DFT results

formula  space group  case  theory  minimum optical phonon frequency ω$_{min}$ at the Γ point (imaginary modes negative) [1/cm]  average lattice thermal conductivity at 300 K [W/mK]  phonon thermal conductivity κ$_{ph}$ in the plane normal to c at 300 K [W/mK]  c-axis lattice thermal conductivity at 300 K [W/mK]  average κ$_L$ at 300 K (isotopically pure) [W/mK]
K2S  Fm-3m  +1% uniaxial strain along [111]  GGA-PBEsol  125.9  3.557  3.600  3.470  3.581